Simulation summary

Within LDA, ordered GaSb<sub>0.75</sub>P<sub>0.25</sub> (space group P-43m, #215) (remark: doubtful) is found to have an electronic density of states near the Fermi level (within about 0.2 eV) of 0.024 states/eV per atom. TaSbO<sub>5</sub> (space group Pmc2<sub>1</sub>, #26) was studied in LAK (remark: doubtful: it includes the strain energy of another functional's geometry), where its formation energy equals -2.3 eV per atom. ordered Ge<sub>0.75</sub>Si<sub>0.25</sub>O<sub>2</sub> (space group C2/m, #12) was studied in PBEsol, where its lattice constant a equals 8.716 Å, its unit-cell edge length b equals 5.676 Å, its c-axis lattice parameter equals 4.373 Å, its calculated density equals 5.740 g cm⁻³, its mean nearest-neighbor separation equals 1.827 Å and its angle between the a and c axes of the conventional cell equals 90.20 °. Within PBE+D3(BJ), ordered In<sub>0.5</sub>Ga<sub>0.5</sub>P<sub>0.625</sub>As<sub>0.375</sub> (space group Cm, #8) (+1.6% [010] uniaxial strain) is found to have a calculated minimum direct energy gap of 0.440 eV. Within HSE06, Sr<sub>3</sub>AsSb (space group Pm-3m, #221) (at a pressure of 1 GPa) is found to have a calculated band gap of 0.9 eV. Within PBE, LaBi<sub>2</sub>FeO<sub>6</sub> (space group R3, #146) is found to have a calculated band gap of 1.3 eV. LaHfNO2 (space group Pmma) was studied in MACE-MPA-0 (machine-learned potential), where its V/N equals 14 Å³ per atom. Within PBEsol, ordered Sn<sub>0.25</sub>Ge<sub>0.75</sub> (space group P3m1, #156) (+3% shear deformation between [1-100] and [11-20]) is found to have a strain energy of 2.278 meV/atom and a tangential stress of 0.977 GPa.